DFT results

compound; symmetry; theory; Pugh's ratio B/G; longitudinal speed of sound [km/s]; transverse elastic wave velocity vt [km/s]; average sound velocity [km/s]; Debye temp. [K]; minimal lattice thermal conductivity (k_min) [W m⁻¹ K⁻¹]
K2Cd2TeO6; C2/m; r²SCAN; 2.11; 4.80; 2.59; 2.89; 343; 0.88